DFT results

At the HSE06 level, strontium magnesium bismuth antimonide (SrMg2BiSb) (Cmcm) (remark: doubtful: the cell and its end members may not have kept one structure) shows an energy relative to the composition-weighted average of SrMg2Bi2 and SrMg2Sb2 in their I4/mmm forms of 1.362 meV/atom.